transition structure for formation of HfHI₃ and SiI(CH₃)₃ via gas-phase ligand exchange of HfI₄ with SiH(CH₃)₃, singlet path by ωB97X-D3(BJ) -> magnitude of the imaginary frequency 91 cm-1, Hf-Si distance (additional bond between the two reactants) 3.22 Å, Hf-Si Mayer bond order (additional bond between the two reactants) 0.21, total Hirshfeld charge on the first reactant's atoms -0.05 e
amorphous Ga-Zn-O with Ga:Zn = 1:5, O atom (bonded to 4 Zn; 2.71 Å from the defect) at interstitial H (charge -1; as H on metal; nearest metals Zn at 1.6 Å, Zn at 1.8 Å, Zn at 3.1 Å, Zn at 3.2 Å and Ga at 3.3 Å) by r2SCAN (remark: not checked against measurements; a learned potential made the glass; usually not the lowest form at this charge; without the cell's charged background, about 0.2 eV higher per unit of positive charge; with the core hole its sign may differ) -> initial-state O 1s binding-energy shift (relative to its element's mean in the defect-free film) 0.07 eV, initial-state O 1s binding-energy shift (relative to the same atom without the defect) -0.23 eV
wurtzite gallium(III) nitride (P6₃mc, No. 186), complex of an iron-on-gallium substitution and an oxygen-on-nitrogen substitution (FeGa–ON), charge 0, spin 2, about Cs symmetry, nucleus: Ga with 4 N at 1.91 to 1.97 Å, 3.18 Å from the atom with the most spin, mean of 2 alike by HSE06 (remark: the isotropic part lacks core polarization) -> principal ⁶⁹Ga hyperfine value (smallest in size) 4.00 MHz, principal ⁶⁹Ga hyperfine value (middle in size) 4.95 MHz, principal ⁶⁹Ga hyperfine value (largest in size) 6.37 MHz
reaction SiH3Cl* → SiH2Cl* + H* on Si-terminated MnP-type RhSi(011) (axes b < a < c) precovered with 4.4 CH2CHCH2 per nm², 1.58 nm² cell by r²SCAN+rVV10//rev-vdW-DF2 (remark: the same calculation in rev-vdW-DF2 missed its lab check on clean surfaces' barriers; an adsorbed state may be short-lived; the layer rearranges into a higher form than its reference, and a lower one may exist; DFT didn't follow the whole path) -> activation barrier from the adsorbed reactant 0.78 eV